DFT results

Calculations on Fe4 Mn1 Ni3 [Pmmm, no. 47] with r2SCAN (remark: doubtful; without LO-TO splitting) yield a highest zone-center phonon frequency of 320 cm⁻¹.